Simulation summary

Calculations on TaVFe₂P₂ (Pmn2₁, orthorhombic) with PET-OMat-S (machine-learned potential) yield a transverse acoustic velocity vT in polycrystalline form of 3.802 km/s and a ΘD (elastic) of 548.3 K. Calculations on Cs₂Ag₂TiTe₄ (P2, monoclinic) with DFT (PBEsol) yield a unit-cell edge length a of 6.462 Å, a b of 6.443 Å, a c of 8.128 Å, a density of 5.560 g/cm³, an average distance from each atom to its closest neighbor of 2.926 Å and a mean Ag–neighbor distance (4 nearest neighbors) of 2.772 Å. With N12, we obtain for a Na-for-In substitution (Na_In) (6-fold site) in In₃S₄ (I4₁/amd, tetragonal) (site fraction 1/12) (remark: doubtful: it includes the strain energy of another functional's geometry) a ΔE_sub of -2.2 eV. With DFT (r2SCAN), we obtain for Cd₂SnO₄ (C2/m, monoclinic) a reciprocal of the direction-averaged inverse hole effective mass of 1.537 m₀. Calculations on the (100) surface of Cr8N (P42/mnm) (4.1 Å film) with HSE12 yield a work function φ of 4.9 eV. With DFT (r2SCAN), we obtain for ordered Zr₁.₅Ti₁.₅Sn (Pm, monoclinic) a mean atomic volume of 20 Å³ per atom. Calculations on the (010) Sc₄CP₂ surface (Pbam, orthorhombic) (5.2-Å-thick slab) with DFT (PBEsol) yield a specific surface energy of 1.8 J/m^2. With hybrid DFT (HSE06), we obtain for the (11-20) RbScS₂ surface (R-3m, rhombohedral) (9.5-Å-thick slab) a CBM depth below vacuum of 2.0 eV. With DFT (r2SCAN), we obtain for Co substituting for Ni (next to 3 Ge) in La2Ni2GeSi (P-6m2) (1 in 8) a ΔE_sub of 0.9 eV. With hybrid DFT (HSE06), we obtain for a neutral Ge vacancy (4-fold site) in Sr2ZnGa4Ge3 (P-4m2) (40-atom cell, from the pure elements) (remark: doubtful: it includes the strain energy of another functional's geometry) a ΔEf of 0.3 eV. Calculations on a neutral vacancy on the W sublattice (V_W) (next to 8 Ta) in Ta₄W₃ (I4/mmm, tetragonal) (35-atom supercell) with HISS yield a density of states N(E) averaged over approximately EF ± 0.4 eV of 0.685 states/eV per atom. With HISS, we obtain for the (110) RuNi₃Al₄ surface (P4/mmm, tetragonal) (10.4-Å-thick slab) (remark: doubtful: it includes the strain energy of another functional's geometry) a specific surface energy of 2.1 J/m^2. With DFT (r2SCAN), we obtain for a Hg-for-Au substitution (Hg_Au) (site 2 of 3) in Au₃Cu (C2/m, monoclinic) (site fraction 1/24) a ΔE_sub of 0.3 eV. With r²SCAN+SOC, we obtain for Bi substituting for Sn (next to 2 S and 4 Te) in TiSn3S4Te4 (C2) (1 in 6) (remark: doubtful: it includes the strain energy of another functional's geometry) a ΔE_sub of 0.4 eV. Calculations on Ba₁₁CaSi₂₄ (R-3m, rhombohedral) with DFT (r2SCAN) yield a density of states N(E) averaged over approximately EF ± 0.4 eV of 0.522 states/eV per atom. Calculations on a Hf-for-Ti substitution (Hf_Ti) (12-fold site) in Ti₆Ga₂P (P-62m, hexagonal) (site fraction 1/18) with MACE-MPA-0 (machine-learned potential) yield a ΔE_sub of 0.4 eV.